DFT results

Formula, Symmetry, Functional, Compression modulus [GPa]
Hf3TiCN3, Pm-3m, DFT-PBEsol, 274
Y2Cu2In, Immm, PET-OMat-S (machine-learned potential), 72
BaSb, P-6m2, DFT-PBEsol, 31
Sr2Mg2Ag2Si3Ge, C2, DFT-PBEsol, 66
Sc2CdO4, No. 111, DFT-PBEsol, 76
Cu4P, I4/m, HSE12, 125
LaCa2O3, No. 164, DFT-PBEsol, 120
Ta3Al2, P4/mbm, DFT-PBEsol, 185
BaCaNi2Ru2Ge4, C222, DFT-PBEsol, 86
NaBSiS4, No. 82, SevenNet-l3i5 (machine-learned potential), 42
ScTlSnBr6, P312, SevenNet-l3i5 (machine-learned potential), 11
Sc3Ru2Al, P4/mmm, DFT-PBEsol, 121
CdNaKO2, No. 12, B3LYP, 34
MoVSi4C6, No. 156, DFT-HSE06, 230
V2Ti2CN3, No. 6, DFT-PBEsol, 309
VPd5, Cmmm, PET-OMat-S (machine-learned potential), 173
Cu2AgNi2Pd, No. 65, MACE-MPA-0 (machine-learned potential), 108
Co4Sb4TeSe3, No. 146, PET-OMat-S (machine-learned potential), 105
Ca3SeO6, R-3, MACE-MPA-0+D3(BJ) (machine-learned potential), 124
CdZn2SSe2, Cm, Stillinger-Weber (force field), 70
NiIrMo2, No. 25, HISS, 325
ordered CoSi0.5Ge1.5, No. 224, DFT-PBEsol, 151
SnLiSb, No. 156, rev-vdW-DF2, 24
Pt5CdSb, No. 123, DFT-PBEsol, 200
TiNiCuSi2, I-4m2, DFT-PBEsol, 170
MgZrIrNi, F-43m, PET-OMat-S (machine-learned potential), 148
Al2CuSe4, No. 111, DFT-PBEsol, 46
CsRbZnSe, F-43m, PBEsol+D3(BJ), 20
Ag2GeSTe2, No. 36, PET-OMat-S (machine-learned potential), 40
ZnY2GeN4, No. 82, PET-OMAD-S (machine-learned potential), 136
CdAgCsTe2, No. 119, PET-OMat-S+D3(BJ) (machine-learned potential), 24
MgZn4Se3Te2, Cm, PET-MAD-S 1.6 (machine-learned potential), 51